Computed values

monoclinic AgYSrS3 (C2/m, monoclinic) | r2SCAN + SOC | magnitude of the valence-band spin splitting 0.00 meV | k-linear spin-splitting coefficient of the valence band 0.00 eV Å | magnitude of the conduction-band spin splitting 0.00 meV | linear spin-splitting coefficient of the conduction band 0.00 eV Å
alpha-zirconium(IV) fluoride | r2SCAN + SOC | magnitude of the valence-band spin splitting 0.00 meV | k-linear spin-splitting coefficient of the valence band 0.00 eV Å | magnitude of the conduction-band spin splitting 0.00 meV | linear spin-splitting coefficient of the conduction band 0.00 eV Å
tetragonal SnZnTl2Te4 (I-42m, tetragonal) | r2SCAN + SOC | magnitude of the valence-band spin splitting 0.00 meV | magnitude of the conduction-band spin splitting 5 meV
monoclinic PaCa2Rb3S6 (C2/m, monoclinic) | r2SCAN + SOC | magnitude of the valence-band spin splitting 0.00 meV | k-linear spin-splitting coefficient of the valence band 0.00 eV Å | magnitude of the conduction-band spin splitting 0.00 meV | linear spin-splitting coefficient of the conduction band 0.00 eV Å
monoclinic C24H28O11S2 (C2, monoclinic) | r2SCAN + SOC | magnitude of the valence-band spin splitting 0.00 meV | magnitude of the conduction-band spin splitting 0.00 meV
CsKAsP2 (Fmmm) | r2SCAN + SOC | magnitude of the valence-band spin splitting 0.00 meV | k-linear spin-splitting coefficient of the valence band 0.00 eV Å | magnitude of the conduction-band spin splitting 0.00 meV | linear spin-splitting coefficient of the conduction band 0.00 eV Å
tetragonal silver(I) sulfate (Ag2SO4) (I-42m, tetragonal) | r2SCAN + SOC | magnitude of the valence-band spin splitting 0.00 meV | magnitude of the conduction-band spin splitting 0.00 meV
orthorhombic RbCs2OF (Cmcm, orthorhombic) | r2SCAN + SOC | magnitude of the valence-band spin splitting 0.00 meV | k-linear spin-splitting coefficient of the valence band 0.00 eV Å | magnitude of the conduction-band spin splitting 0.00 meV | linear spin-splitting coefficient of the conduction band 0.00 eV Å
cubic NbRhBa2O6 (Fm-3m, cubic) | r2SCAN + SOC | magnitude of the valence-band spin splitting 0.00 meV | k-linear spin-splitting coefficient of the valence band 0.00 eV Å | magnitude of the conduction-band spin splitting 0.00 meV | linear spin-splitting coefficient of the conduction band 0.00 eV Å
triclinic C12H9Cl4NO2 (P-1, triclinic) | r2SCAN + SOC | magnitude of the valence-band spin splitting 0.00 meV | k-linear spin-splitting coefficient of the valence band 0.00 eV Å | magnitude of the conduction-band spin splitting 0.00 meV | linear spin-splitting coefficient of the conduction band 0.00 eV Å
monoclinic AlMgRbSb2 (C2/m, monoclinic) | r2SCAN + SOC | magnitude of the valence-band spin splitting 0.00 meV | k-linear spin-splitting coefficient of the valence band 0.00 eV Å | magnitude of the conduction-band spin splitting 0.00 meV | linear spin-splitting coefficient of the conduction band 0.00 eV Å
orthorhombic palladium(II) metaarsenate (PdAs2O6) (Pmna, orthorhombic) | r2SCAN + SOC | magnitude of the valence-band spin splitting 0.00 meV | k-linear spin-splitting coefficient of the valence band 0.00 eV Å | magnitude of the conduction-band spin splitting 0.00 meV | linear spin-splitting coefficient of the conduction band 0.00 eV Å
cubic PtCeBa2O6 (Fm-3m, cubic) | r2SCAN + SOC | magnitude of the valence-band spin splitting 0.00 meV | k-linear spin-splitting coefficient of the valence band 0.00 eV Å | magnitude of the conduction-band spin splitting 0.00 meV | linear spin-splitting coefficient of the conduction band 0.00 eV Å
tetragonal K5O2Cl (I4/mcm, tetragonal) | r2SCAN + SOC | magnitude of the valence-band spin splitting 0.00 meV | k-linear spin-splitting coefficient of the valence band 0.00 eV Å | magnitude of the conduction-band spin splitting 0.00 meV | linear spin-splitting coefficient of the conduction band 0.00 eV Å
tetragonal HgBa2Te2F2 (P-4m2, tetragonal) | r2SCAN + SOC | magnitude of the valence-band spin splitting 9 meV | k-linear spin-splitting coefficient of the valence band 0.30 eV Å | magnitude of the conduction-band spin splitting 8 meV | linear spin-splitting coefficient of the conduction band 0.29 eV Å
AgAuF6 (R-3) | r2SCAN + SOC | magnitude of the valence-band spin splitting 0.00 meV | k-linear spin-splitting coefficient of the valence band 0.00 eV Å | magnitude of the conduction-band spin splitting 0.00 meV | linear spin-splitting coefficient of the conduction band 0.00 eV Å
Ag6V2O5(AsO4)2 (C2/c) | r2SCAN + SOC | magnitude of the valence-band spin splitting 0.00 meV | k-linear spin-splitting coefficient of the valence band 0.00 eV Å | magnitude of the conduction-band spin splitting 0.00 meV | linear spin-splitting coefficient of the conduction band 0.00 eV Å
monoclinic H4O10USe2 (P21/c, monoclinic) | r2SCAN + SOC | magnitude of the valence-band spin splitting 0.00 meV | k-linear spin-splitting coefficient of the valence band 0.00 eV Å | magnitude of the conduction-band spin splitting 0.00 meV | linear spin-splitting coefficient of the conduction band 0.00 eV Å
tetragonal SnZrO4 (I-4m2, tetragonal) | r2SCAN + SOC | magnitude of the valence-band spin splitting 9 meV | magnitude of the conduction-band spin splitting 0.00 meV
rhombohedral In2YNaBr6 (R3, rhombohedral) | r2SCAN + SOC | magnitude of the valence-band spin splitting 0.00 meV | k-linear spin-splitting coefficient of the valence band 0.07 eV Å | magnitude of the conduction-band spin splitting 4 meV | linear spin-splitting coefficient of the conduction band 0.11 eV Å
triclinic Cd3O6S (P-1, triclinic) | r2SCAN + SOC | magnitude of the valence-band spin splitting 0.00 meV | k-linear spin-splitting coefficient of the valence band 0.00 eV Å | magnitude of the conduction-band spin splitting 0.00 meV | linear spin-splitting coefficient of the conduction band 0.00 eV Å
Bi2Se3 (C2/m) | r2SCAN + SOC | magnitude of the valence-band spin splitting 0.00 meV | k-linear spin-splitting coefficient of the valence band 0.00 eV Å | magnitude of the conduction-band spin splitting 0.00 meV | linear spin-splitting coefficient of the conduction band 0.00 eV Å
cubic boracite Mg3B7O13Cl | r2SCAN + SOC | magnitude of the valence-band spin splitting 2 meV | magnitude of the conduction-band spin splitting 0.00 meV
orthorhombic Sn2Zn3O7 (Cmc21, orthorhombic) | r2SCAN + SOC | magnitude of the valence-band spin splitting 0.00 meV | magnitude of the conduction-band spin splitting 0.00 meV